Computed values

RuRhZnSn (F-43m) by MACE-MPA-0 (machine-learned potential) -> volume per atom 15.3 A^3/atom
PdNiGe (P4/nmm), -0.75% biaxial strain in the (110) plane by r2SCAN -> volume per atom 13.4 A^3/atom
Li2MgCdBiSb (Pmm2, No. 25) by HSE06 (remark: without LO-TO splitting) -> highest phonon wavenumber at q = 0 (without LO–TO splitting) 312 cm⁻¹
Mg3PtZn3Ge2 (P-62m, No. 189) by HSE06 -> volume per atom 17.5 A^3/atom
CsC2O2 (C2/m), -1.2% uniaxial strain along [010] by r2SCAN -> volume per atom 18.8 A^3/atom
ZnGa2SnN4 (I-42m) by r2SCAN (remark: doubtful) -> direction-averaged optical dielectric constant 6.416, mean long-wavelength refractive index 2.533
Sn2S2SeTe (P3m1), -0.5% uniaxial strain along [1-100] by vdW-DF-cx -> electronic density of states near the Fermi level (within about 0.2 eV) 0.249 states/eV per atom, ΔE vs. the undeformed cell 0.141 meV atom⁻¹, tension-positive uniaxial stress -0.302 GPa
BaSr2Pb3Se5S (P1, No. 1) by PBEsol -> direction-averaged optical dielectric constant 8.461, mean long-wavelength refractive index 2.909